{"formula": "ferroelectric orthorhombic HfO₂", "xc": "GGA-PBE", "remark": "doubtful: it includes the strain energy of another functional's geometry", "relative energy E_rel (reference: P21/c structure) [meV/atom]": 23.63}
{"formula": "tetragonal ZrO₂", "xc": "MACE-MPA-0 (machine-learned potential)", "relative energy E_rel (reference: P21/c structure) [meV/atom]": 40.25}
{"formula": "hexagonal WO₃", "sg": "P6/mmm", "xc": "LAK", "remark": "doubtful: it includes the strain energy of another functional's geometry", "relative energy E_rel (reference: P21/c structure) [meV/atom]": 49.81}